ScTiCu4Al2 in Fddd, orthorhombic, Sc_{Al}[0] defect, 32-atom cell, from the pure elements / HSE (remark: doubtful: it includes the strain energy of another functional's geometry) / formation energy E_f: 1.81 eV
Mn3Fe4Co2Ni in Pmmm, orthorhombic, (110) slab, 6.0 Å film / GGA-PBEsol (remark: doubtful) / average distance from each atom to its closest neighbor: 2.408 Å / slab thickness between the outermost nuclei: 4.140 Å / shortest interatomic distance d_min: 2.381 Å
K2Li2HfSe4 in C2/m, monoclinic, (010) slab, 8.0 Å film / r²SCAN / E_surf: 0.44 J m⁻²
ordered ScNbFeSi0.5Ge1.5 in Cm, monoclinic / HISS+SOC / density of electronic states g(E) within roughly 0.4 eV on either side of the Fermi level: 0.397 states/eV per atom
Zr2MoCu in Fm-3m / r²SCAN / density of electronic states g(E) within roughly 0.4 eV on either side of the Fermi level: 0.692 states/eV per atom
Rb2AcLaSe4 in P2/m, monoclinic / DSH / calculated largest gap near E_F: 3.973 eV / calculated HOMO-LUMO gap: 3.973 eV
Y2ScCu3 in P4/mmm, tetragonal / GGA-PBEsol / volume per atom: 18.9 Å³ per atom
ordered In0.2Al0.8As0.8Sb0.2 in R3m, rhombohedral, (11-20) slab, 6.2 Å film / LDA / ionisation energy: 5.23 eV
La4N2Se3 in C2/c, monoclinic, Ge_{N} defect, 12.5% Ge / DD-RSH-CAM / calculated HOMO-LUMO gap: 1.160 eV / net spin magnetic moment per cell: 1 μB / maximum site-projected spin moment: 0.356 μB
KAu3Sn3 in Pmmn, orthorhombic, (001) slab, 9.3 Å film / r²SCAN / density of electronic states g(E) within roughly 0.2 eV on either side of the Fermi level: 0.405 states/eV per atom
MgSc4In3 in Pmma, orthorhombic, Ta_{Sc} defect (site 2 of 2), 1 in 16 / GGA-PBEsol / density of electronic states g(E) within roughly 0.4 eV on either side of the Fermi level: 0.834 states/eV per atom
Ta2NbWC4 in P4mm, tetragonal / HSEsol / calculated electronic band gap: 0.00 eV